Relaxed structures from a DFT study of Fe on Zn's site at the Se core of the 30° Shockley partial in ZnSe (F-43m)

They can include metastable forms and reference structures, such as a clean host or a free molecule. Learned potentials proposed many of the starting structures, and made any amorphous part.

The defect in the perfect supercell (FeSe288Zn287, net moment 4 μB), relaxed in r2SCAN:
576
Lattice="20.8208 -19.63 0 20.8208 19.63 0 0 0 16.0279" pbc="T T T"
Se 20.822 -17.175 0
Zn 23.135 -16.358 0
Se 16.194 -13.903 0
Se 23.135 -13.904 -0.001
Zn 18.508 -13.086 0
Zn 25.448 -13.087 -0.001
Se 11.567 -10.633 0
Se 18.508 -10.632 -0.001
Se 25.448 -10.633 -0.002
Zn 13.88 -9.815 0
Zn 20.821 -9.814 -0.001
Se 13.881 -7.361 0
Se 20.821 -7.36 -0.001
Zn 9.254 -6.543 0
Zn 16.194 -6.543 -0.001
Se 9.254 -4.09 0
Se 16.194 -4.089 -0.001
Se 30.076 -4.091 -0.001
Se 37.021 -4.087 0.003
Zn 4.628 -3.271 0
Zn 11.567 -3.271 -0.001
Zn 18.508 -3.271 -0.001
Zn 32.385 -3.261 0.012
Se 4.627 -0.818 0
Se 11.568 -0.818 -0.001
Se 18.508 -0.818 -0.001
Se 25.448 -0.818 -0.001
Se 32.388 -0.808 0.007
Se 39.331 -0.816 0.002
Zn 0.002 0.002 0.001
Zn 6.941 0 0
Zn 13.881 0 -0.001
Zn 20.821 0.001 -0.001
Zn 27.761 0 0
Zn 34.703 0.004 0.003
Se 6.941 2.454 -0.001
Se 13.881 2.454 -0.001
Se 20.821 2.455 -0.001
Se 27.761 2.454 0.001
Se 34.703 2.457 0.002
Zn 9.255 3.272 -0.001
Zn 16.194 3.273 -0.001
Zn 23.134 3.272 0
Zn 30.075 3.272 0.001
Zn 37.016 3.274 0.001
Se 9.256 5.725 -0.001
Se 23.134 5.726 0
Se 30.074 5.726 0.001
Zn 18.507 6.545 -0.001
Zn 25.448 6.544 0.001
Zn 32.388 6.544 0.001
Se 25.447 8.997 0.001
Zn 20.82 9.816 0
Zn 27.76 9.815 0
Se 13.887 12.285 0.006
Se 20.821 12.27 -0.001
Se 27.761 12.269 0
Zn 16.203 13.088 0.008
Zn 23.135 13.087 0
Se 23.135 15.541 0
Zn 18.513 16.361 0.001
Zn 19.665 -16.357 2.004
Se 19.665 -13.904 2.003
Se 26.605 -13.904 2.002
Zn 15.037 -13.086 2.004
Zn 21.978 -13.086 2.003
Se 15.038 -10.632 2.003
Se 21.978 -10.632 2.002
Se 28.92 -10.632 2.001
Zn 10.41 -9.815 2.004
Zn 17.351 -9.814 2.003
Zn 24.291 -9.815 2.002
Se 10.411 -7.361 2.003
Se 17.351 -7.361 2.003
Se 24.293 -7.361 2
Se 31.235 -7.36 1.999
Zn 12.724 -6.543 2.003
Zn 19.664 -6.543 2.002
Zn 26.607 -6.543 2
Zn 33.548 -6.542 2.011
Se 5.784 -4.09 2.004
Se 12.724 -4.089 2.003
Se 19.665 -4.089 2.002
Se 26.605 -4.089 2.001
Se 33.544 -4.087 2.011
Zn 8.098 -3.271 2.003
Zn 15.037 -3.271 2.003
Zn 21.978 -3.271 2.002
Zn 28.919 -3.272 2.002
Zn 35.859 -3.27 2.006
Se 1.158 -0.817 2.004
Se 8.098 -0.818 2.003
Se 15.038 -0.818 2.002
Se 21.978 -0.818 2.002
Se 28.917 -0.818 2.004
Se 35.859 -0.817 2.007
Zn 3.471 0.001 2.004
Zn 10.411 0 2.003
Zn 17.352 0.001 2.003
Zn 24.291 0 2.003
Zn 31.229 0.004 2.01
Zn 38.173 0.001 2.005
Se 3.471 2.455 2.003
Se 10.412 2.454 2.002
Se 17.351 2.454 2.002
Se 24.291 2.454 2.003
Se 31.231 2.457 2.006
Se 38.172 2.455 2.005
Zn 5.785 3.272 2.003
Zn 12.725 3.273 2.002
Zn 19.664 3.273 2.003
Zn 26.605 3.272 2.004
Zn 33.545 3.273 2.006
Se 12.724 5.727 2.001
Se 19.664 5.727 2.002
Se 26.605 5.725 2.004
Se 33.545 5.727 2.004
Zn 8.098 6.544 2.002
Zn 15.037 6.546 2
Zn 21.978 6.544 2.004
Zn 28.918 6.544 2.004
Se 15.037 9.001 2
Se 21.977 8.998 2.003
Se 28.918 8.997 2.004
Zn 10.412 9.816 1.999
Zn 17.351 9.817 2.003
Zn 24.291 9.815 2.004
Se 17.359 12.271 2.01
Se 24.291 12.269 2.004
Zn 19.671 13.089 2.006
Zn 26.605 13.087 2.004
Se 19.667 15.543 2.006
Zn 21.98 16.36 2.005
Se 20.821 -17.176 4.007
Zn 23.135 -16.358 4.007
Se 16.194 -13.904 4.007
Se 23.135 -13.904 4.006
Zn 18.508 -13.086 4.007
Zn 25.448 -13.087 4.005
Se 11.567 -10.633 4.007
Se 18.508 -10.633 4.006
Se 25.448 -10.633 4.005
Zn 13.881 -9.815 4.007
Zn 20.821 -9.814 4.006
Zn 27.762 -9.815 4.004
Se 13.881 -7.361 4.007
Se 20.822 -7.361 4.005
Se 27.761 -7.362 4.003
Zn 9.254 -6.544 4.007
Zn 16.194 -6.543 4.006
Zn 23.135 -6.543 4.004
Zn 30.075 -6.543 4.002
Se 9.254 -4.09 4.007
Se 16.194 -4.09 4.006
Se 23.135 -4.089 4.005
Se 30.073 -4.089 4.008
Se 37.016 -4.088 4.01
Zn 4.628 -3.271 4.007
Zn 11.568 -3.272 4.006
Zn 18.508 -3.272 4.006
Zn 25.448 -3.272 4.005
Zn 32.386 -3.269 4.013
Se 4.628 -0.818 4.007
Se 11.568 -0.818 4.006
Se 18.508 -0.818 4.006
Se 25.448 -0.818 4.006
Se 32.388 -0.815 4.011
Se 39.329 -0.817 4.008
Zn 0.001 0.001 4.008
Zn 6.941 0 4.007
Zn 13.882 0 4.006
Zn 20.822 0.001 4.006
Zn 27.761 0 4.008
Zn 34.702 0.001 4.01
Se 6.941 2.454 4.006
Se 13.881 2.454 4.005
Se 20.821 2.454 4.006
Se 27.761 2.454 4.008
Se 34.702 2.455 4.009
Zn 9.255 3.272 4.006
Zn 16.194 3.273 4.005
Zn 23.135 3.272 4.007
Zn 30.074 3.273 4.01
Zn 37.016 3.272 4.008
Se 9.254 5.726 4.005
Se 16.194 5.727 4.003
Se 23.134 5.726 4.007
Se 30.074 5.726 4.008
Zn 11.567 6.544 4.005
Zn 18.507 6.544 4.006
Zn 25.448 6.543 4.008
Zn 32.388 6.544 4.008
Se 11.567 8.998 4.003
Se 18.507 8.998 4.006
Se 25.447 8.997 4.008
Zn 13.881 9.817 4.005
Zn 20.821 9.815 4.008
Zn 27.761 9.815 4.008
Se 13.883 12.27 4.013
Se 20.824 12.269 4.01
Se 27.761 12.269 4.007
Zn 16.196 13.088 4.01
Zn 23.137 13.087 4.008
Se 23.136 15.541 4.008
Zn 18.509 16.359 4.009
Zn 19.664 -16.358 6.011
Se 19.664 -13.904 6.01
Se 26.604 -13.905 6.009
Zn 15.037 -13.087 6.011
Zn 21.978 -13.087 6.009
Se 15.037 -10.633 6.011
Se 21.977 -10.633 6.009
Se 28.918 -10.633 6.008
Zn 10.41 -9.815 6.011
Zn 17.351 -9.815 6.01
Zn 24.291 -9.815 6.008
Se 10.411 -7.361 6.011
Se 17.351 -7.361 6.01
Se 24.29 -7.361 6.008
Se 31.229 -7.361 6.006
Zn 12.724 -6.543 6.01
Zn 19.664 -6.543 6.008
Zn 26.603 -6.543 6.006
Zn 33.541 -6.541 6.01
Se 5.784 -4.09 6.011
Se 12.724 -4.09 6.01
Se 19.664 -4.089 6.009
Se 26.604 -4.089 6.009
Se 33.543 -4.087 6.015
Zn 8.098 -3.272 6.01
Zn 15.037 -3.272 6.009
Zn 21.978 -3.271 6.008
Zn 28.917 -3.271 6.011
Zn 35.858 -3.271 6.013
Se 1.157 -0.818 6.011
Se 8.097 -0.818 6.01
Se 15.038 -0.818 6.009
Se 21.978 -0.818 6.01
Se 28.918 -0.817 6.012
Se 35.858 -0.818 6.013
Zn 3.47 0 6.01
Zn 10.411 0 6.009
Zn 17.351 0 6.009
Zn 24.291 0 6.01
Zn 31.231 0.001 6.015
Zn 38.172 0 6.012
Se 3.47 2.454 6.01
Se 10.411 2.454 6.009
Se 17.351 2.454 6.008
Se 24.291 2.454 6.011
Se 31.231 2.455 6.013
Se 38.172 2.454 6.011
Zn 5.784 3.272 6.009
Zn 12.724 3.272 6.008
Zn 19.664 3.272 6.009
Zn 26.604 3.272 6.011
Zn 33.545 3.272 6.012
Se 12.724 5.725 6.008
Se 19.664 5.726 6.009
Se 26.604 5.725 6.011
Se 33.544 5.726 6.011
Zn 8.097 6.543 6.008
Zn 15.037 6.542 6.008
Zn 21.978 6.543 6.01
Zn 28.918 6.544 6.012
Se 15.037 8.996 6.007
Se 21.977 8.997 6.011
Se 28.917 8.997 6.011
Zn 10.41 9.815 6.007
Zn 17.35 9.815 6.01
Zn 24.291 9.815 6.011
Se 17.352 12.27 6.014
Se 24.292 12.269 6.012
Zn 19.665 13.088 6.012
Zn 26.605 13.087 6.011
Se 19.664 15.541 6.013
Zn 21.978 16.358 6.011
Se 20.821 -17.176 8.014
Zn 23.134 -16.359 8.014
Se 16.194 -13.905 8.014
Se 23.134 -13.905 8.013
Zn 18.507 -13.087 8.014
Zn 25.448 -13.087 8.013
Se 11.567 -10.633 8.014
Se 18.507 -10.633 8.013
Se 25.447 -10.633 8.012
Zn 13.88 -9.815 8.014
Zn 20.82 -9.815 8.013
Zn 27.761 -9.815 8.011
Se 13.881 -7.362 8.013
Se 20.82 -7.361 8.012
Se 27.759 -7.361 8.009
Zn 9.254 -6.544 8.014
Zn 16.194 -6.543 8.013
Zn 23.133 -6.543 8.011
Zn 30.072 -6.543 8.009
Se 9.254 -4.09 8.014
Se 16.194 -4.09 8.013
Se 23.135 -4.089 8.012
Se 30.074 -4.089 8.014
Se 37.013 -4.089 8.018
Zn 4.627 -3.272 8.014
Zn 11.567 -3.272 8.014
Zn 18.508 -3.272 8.013
Zn 25.448 -3.271 8.013
Zn 32.388 -3.272 8.021
Se 4.627 -0.818 8.014
Se 11.567 -0.819 8.013
Se 18.508 -0.818 8.012
Se 25.448 -0.818 8.014
Se 32.388 -0.818 8.018
Se 39.328 -0.818 8.015
Zn 0 0 8.015
Zn 6.94 0 8.014
Zn 13.881 -0.001 8.013
Zn 20.821 0.001 8.013
Zn 27.762 0 8.016
Zn 34.702 -0.001 8.017
Se 6.94 2.453 8.013
Se 13.881 2.452 8.011
Se 20.82 2.454 8.013
Se 27.761 2.454 8.015
Se 34.702 2.453 8.015
Zn 9.254 3.271 8.013
Zn 16.194 3.269 8.012
Zn 23.134 3.272 8.014
Zn 30.075 3.271 8.017
Zn 37.015 3.271 8.015
Se 9.253 5.725 8.012
Se 16.195 5.723 8.01
Se 23.134 5.725 8.014
Se 30.074 5.725 8.015
Zn 11.567 6.543 8.012
Zn 18.507 6.543 8.013
Zn 25.448 6.543 8.015
Zn 32.388 6.543 8.015
Se 11.565 8.996 8.011
Se 18.507 8.998 8.014
Se 25.447 8.997 8.014
Zn 13.879 9.813 8.011
Zn 20.821 9.815 8.015
Zn 27.761 9.815 8.015
Se 13.88 12.267 8.008
Se 20.82 12.269 8.016
Se 27.761 12.268 8.014
Zn 16.192 13.087 8.016
Zn 23.134 13.086 8.015
Se 23.134 15.54 8.014
Zn 18.506 16.358 8.016
Zn 19.664 -16.358 10.017
Se 19.664 -13.905 10.017
Se 26.604 -13.905 10.016
Zn 15.036 -13.087 10.017
Zn 21.977 -13.087 10.016
Se 15.037 -10.633 10.018
Se 21.976 -10.633 10.016
Se 28.918 -10.634 10.014
Zn 10.41 -9.816 10.018
Zn 17.351 -9.815 10.017
Zn 24.29 -9.815 10.014
Se 10.411 -7.362 10.018
Se 17.35 -7.361 10.017
Se 24.288 -7.361 10.014
Se 31.226 -7.361 10.013
Zn 12.724 -6.544 10.017
Zn 19.664 -6.543 10.016
Zn 26.601 -6.542 10.011
Zn 33.538 -6.543 10.005
Se 5.784 -4.09 10.018
Se 12.724 -4.09 10.017
Se 19.664 -4.089 10.016
Se 26.606 -4.088 10.016
Se 33.542 -4.091 10.027
Zn 8.097 -3.272 10.017
Zn 15.037 -3.272 10.016
Zn 21.978 -3.272 10.016
Zn 28.921 -3.273 10.021
Zn 35.856 -3.274 10.022
Se 1.157 -0.819 10.018
Se 8.097 -0.819 10.017
Se 15.038 -0.819 10.017
Se 21.978 -0.818 10.017
Se 28.918 -0.819 10.019
Se 35.858 -0.821 10.021
Zn 3.47 0 10.017
Zn 10.41 -0.002 10.016
Zn 17.351 0 10.016
Zn 24.291 0 10.017
Zn 31.232 -0.003 10.022
Zn 38.171 -0.001 10.019
Se 3.47 2.453 10.017
Se 10.41 2.452 10.016
Se 17.351 2.454 10.017
Se 24.291 2.454 10.018
Se 31.232 2.451 10.02
Se 38.171 2.453 10.018
Zn 5.784 3.271 10.016
Zn 12.724 3.269 10.015
Zn 19.664 3.272 10.016
Zn 26.604 3.271 10.018
Zn 33.545 3.271 10.018
Se 12.723 5.722 10.014
Se 19.663 5.726 10.017
Se 26.604 5.725 10.018
Se 33.544 5.725 10.018
Zn 8.097 6.542 10.015
Zn 15.038 6.537 10.014
Zn 21.977 6.543 10.017
Zn 28.918 6.543 10.018
Se 15.038 8.989 10.01
Se 21.977 8.997 10.019
Se 28.917 8.997 10.018
Zn 10.41 9.815 10.015
Zn 17.349 9.814 10.017
Zn 24.29 9.815 10.018
Se 17.347 12.268 10.021
Se 24.29 12.268 10.018
Zn 19.661 13.086 10.019
Zn 26.604 13.086 10.018
Se 19.663 15.54 10.019
Zn 21.977 16.357 10.017
Se 20.821 -17.176 12.021
Zn 23.134 -16.359 12.021
Se 16.193 -13.905 12.021
Se 23.134 -13.905 12.02
Zn 18.507 -13.087 12.021
Zn 25.447 -13.088 12.02
Se 11.567 -10.633 12.021
Se 18.507 -10.633 12.02
Se 25.446 -10.634 12.018
Zn 13.88 -9.815 12.021
Zn 20.821 -9.815 12.02
Zn 27.759 -9.816 12.017
Se 13.881 -7.362 12.02
Se 20.82 -7.361 12.02
Se 27.754 -7.363 12.013
Zn 9.254 -6.544 12.021
Zn 16.194 -6.543 12.02
Zn 23.134 -6.543 12.019
Zn 30.068 -6.547 12.019
Se 9.254 -4.09 12.021
Se 16.194 -4.09 12.02
Se 23.135 -4.089 12.019
Se 30.081 -4.093 12.023
Se 37.012 -4.094 12.025
Zn 4.627 -3.272 12.021
Zn 11.567 -3.272 12.021
Zn 18.508 -3.272 12.02
Zn 25.449 -3.271 12.02
Zn 32.394 -3.277 12.037
Se 4.627 -0.819 12.021
Se 11.567 -0.819 12.02
Se 18.508 -0.818 12.02
Se 25.448 -0.818 12.02
Se 32.389 -0.822 12.025
Se 39.329 -0.82 12.021
Zn 0 0 12.021
Zn 6.94 -0.001 12.021
Zn 13.881 -0.001 12.02
Zn 20.821 0.001 12.02
Zn 27.761 0 12.022
Zn 34.702 -0.001 12.024
Se 6.94 2.452 12.02
Se 13.881 2.453 12.019
Se 20.82 2.454 12.02
Se 27.761 2.453 12.021
Se 34.702 2.453 12.022
Zn 9.254 3.269 12.02
Zn 16.194 3.272 12.02
Zn 23.134 3.272 12.021
Zn 30.074 3.271 12.022
Zn 37.015 3.272 12.022
Se 9.253 5.722 12.018
Se 16.193 5.725 12.021
Se 23.134 5.726 12.021
Se 30.074 5.725 12.021
Zn 11.567 6.539 12.018
Zn 18.506 6.543 12.021
Zn 25.448 6.543 12.022
Zn 32.388 6.543 12.022
Se 11.567 8.991 12.018
Se 18.506 8.998 12.022
Se 25.447 8.997 12.021
Zn 13.88 9.808 12.013
Zn 20.819 9.815 12.022
Zn 27.76 9.815 12.022
Se 13.864 12.26 12.01
Se 20.819 12.269 12.022
Se 27.761 12.269 12.021
Zn 16.184 13.083 12.021
Zn 23.133 13.086 12.022
Se 23.134 15.54 12.021
Zn 18.505 16.356 12.022
Zn 19.666 -16.356 14.024
Se 19.665 -13.903 14.024
Se 26.603 -13.907 14.023
Zn 15.037 -13.086 14.024
Zn 21.978 -13.086 14.023
Se 15.037 -10.633 14.024
Se 21.978 -10.632 14.023
Se 28.912 -10.641 14.02
Zn 10.41 -9.815 14.024
Zn 17.351 -9.815 14.024
Zn 24.291 -9.815 14.022
Se 10.411 -7.361 14.025
Se 17.351 -7.361 14.024
Se 24.291 -7.361 14.022
Se 31.23 -7.372 14.012
Zn 12.724 -6.543 14.024
Zn 19.664 -6.543 14.023
Zn 26.605 -6.544 14.02
Fe 33.546 -6.543 14.024
Se 5.784 -4.09 14.025
Se 12.724 -4.09 14.024
Se 19.665 -4.089 14.023
Se 26.607 -4.089 14.022
Se 33.556 -4.084 14.047
Zn 8.097 -3.272 14.024
Zn 15.037 -3.272 14.023
Zn 21.978 -3.271 14.022
Zn 28.92 -3.273 14.023
Zn 35.867 -3.261 14.029
Se 1.157 -0.818 14.025
Se 8.097 -0.818 14.024
Se 15.038 -0.818 14.024
Se 21.978 -0.818 14.023
Se 28.919 -0.82 14.025
Se 35.864 -0.809 14.027
Zn 3.47 0 14.024
Zn 10.411 -0.001 14.023
Zn 17.351 0 14.023
Zn 24.291 0 14.024
Zn 31.232 0 14.027
Zn 38.178 0.004 14.025
Se 3.47 2.453 14.024
Se 10.411 2.453 14.024
Se 17.351 2.454 14.024
Se 24.291 2.454 14.024
Se 31.232 2.454 14.025
Se 38.174 2.457 14.025
Zn 5.784 3.269 14.023
Zn 12.725 3.27 14.023
Zn 19.664 3.272 14.024
Zn 26.604 3.271 14.025
Zn 33.545 3.272 14.025
Se 12.724 5.724 14.023
Se 19.664 5.726 14.024
Se 26.604 5.725 14.025
Se 33.544 5.725 14.025
Zn 8.096 6.537 14.022
Zn 15.036 6.546 14.024
Zn 21.978 6.544 14.024
Zn 28.918 6.543 14.025
Se 15.033 9.001 14.022
Se 21.977 8.997 14.025
Se 28.918 8.997 14.025
Zn 10.403 9.807 14.02
Zn 17.348 9.817 14.023
Zn 24.29 9.815 14.025
Se 17.346 12.271 14.024
Se 24.291 12.269 14.025
Zn 19.66 13.086 14.025
Zn 26.604 13.086 14.024
Se 19.665 15.54 14.024
Zn 21.979 16.358 14.024
Zn 27.762 -9.817 16.025
Se 27.763 -7.362 16.023
Zn 23.134 -6.542 16.026
Zn 30.077 -6.544 16.024
Se 23.135 -4.089 16.026
Zn 25.449 -3.271 16.025
Se 16.194 5.727 16.026
Zn 11.568 6.546 16.025
Se 11.57 9.001 16.023
Se 18.506 8.999 16.026
Zn 13.881 9.826 16.026
